Calculated properties

Crystal, Space group, Case, Method, Remark, Formation energy [eV atom⁻¹]
ordered In₀.₅Ga₀.₅P, "Cm, #8", -, r2SCAN+rVV10, doubtful: it includes the strain energy of another functional's geometry, -0.41
Y₂OTe₂, "P-6m2, #187", -, DFT (LDA), doubtful: it includes the strain energy of another functional's geometry, -1.98
sodium lithium niobium oxide (NaLiNb₂O₆), "R3, #146", -, MACE-MPA-0 (machine-learned potential), -, -2.60
TiSnSe4, P21/m, "sheet, 1 layer", DFT (LDA), -, -0.67
intermetallic Mo₂Co₂Ni, "I4/mmm, #139", -, DFT (PBEsol), -, 0.11
In₃GaTeSe₃, "Cm, #8", -, PBE+D3(BJ), -, -0.43
RuFe2Pd, P4/mmm, -, MACE-MPA-0 (machine-learned potential), not the ground state, 0.13
lithium trisulfide, "Cmc2₁, #36", -, MACE-MPA-0 (machine-learned potential), -, -0.70